First-principles data

According to DFT (PBEsol), monoclinic Fe2Co3Pt2 (No. 12) has a polycrystalline P-wave velocity of 5.131 km s⁻¹, a transverse elastic wave velocity in the polycrystal of 2.618 km s⁻¹ and a Debye temperature ΘD from the average sound velocity of 379.8 K.